First-principles data

[r²SCAN] Cu2La2O2TeS (space group P4mm): K/G = 2.35, speed of sound (longitudinal) = 4.37 km s⁻¹, transverse elastic wave velocity vt = 2.28 km s⁻¹, vm = 2.55 km s⁻¹, Debye temperature θD = 286 K, minimum lattice thermal conductivity κ_min = 0.71 W/(m K)
[r²SCAN] AlCoMnNb (space group F-43m): K/G = 1.64, speed of sound (longitudinal) = 7.22 km s⁻¹, transverse elastic wave velocity vt = 4.19 km s⁻¹, vm = 4.65 km s⁻¹, Debye temperature θD = 590 K, minimum lattice thermal conductivity κ_min = 1.6 W/(m K)
[r²SCAN] Ga4Rh2Mg3 (space group C2/m) (remark: metallic, and in good metals electrons carry most of the heat): K/G = 2.28, speed of sound (longitudinal) = 5.03 km s⁻¹, transverse elastic wave velocity vt = 2.65 km s⁻¹, vm = 2.96 km s⁻¹, Debye temperature θD = 347 K, minimum lattice thermal conductivity κ_min = 0.89 W/(m K)
[r²SCAN] O2Zn2F5 (space group Cmmm): K/G = 3.18, speed of sound (longitudinal) = 5.42 km s⁻¹, transverse elastic wave velocity vt = 2.55 km s⁻¹, vm = 2.87 km s⁻¹, Debye temperature θD = 379 K, minimum lattice thermal conductivity κ_min = 1.2 W/(m K)
[r²SCAN] Ga4Pt3Pd (space group R3) (remark: metallic, and in good metals electrons carry most of the heat): K/G = 2.81, speed of sound (longitudinal) = 4.40 km s⁻¹, transverse elastic wave velocity vt = 2.16 km s⁻¹, vm = 2.43 km s⁻¹, Debye temperature θD = 294 K, minimum lattice thermal conductivity κ_min = 0.80 W/(m K)
[r²SCAN] SrIrPdSn2 (space group P4/nmm) (remark: metallic, and in good metals electrons carry most of the heat): K/G = 2.43, speed of sound (longitudinal) = 4.00 km s⁻¹, transverse elastic wave velocity vt = 2.06 km s⁻¹, vm = 2.31 km s⁻¹, Debye temperature θD = 243 K, minimum lattice thermal conductivity κ_min = 0.57 W/(m K)
[r2SCAN+rVV10] CHCuN7 (space group P212121): K/G = 1.60, speed of sound (longitudinal) = 4.46 km s⁻¹, transverse elastic wave velocity vt = 2.61 km s⁻¹, vm = 2.89 km s⁻¹, Debye temperature θD = 378 K, minimum lattice thermal conductivity κ_min = 1.0 W/(m K)
[r2SCAN+rVV10] SrYAuSe3 (space group P21/m): K/G = 2.32, speed of sound (longitudinal) = 3.51 km s⁻¹, transverse elastic wave velocity vt = 1.84 km s⁻¹, vm = 2.05 km s⁻¹, Debye temperature θD = 208 K, minimum lattice thermal conductivity κ_min = 0.46 W/(m K)